Simulation summary

- monoclinic HfO2 (P2_1/c), hydrogen-vacancy pair (H(i)–V(O)), charge +1, on the O site with 3 Hf at 2.04 to 2.14 Å, atom: Hf with 6 O at 2.03 to 2.18 Å and 1 H at 2.17 Å, 2.1 Å from the defect: PBEsol ΔSCF on r²SCAN geometries (remark: such values missed their lab check, which had only other elements; the H fills the vacancy; the frozen core may make Hf's shifts 10 to 20% too large) core-level Hf 4f binding-energy shift (relative to the perfect crystal) 0.39 eV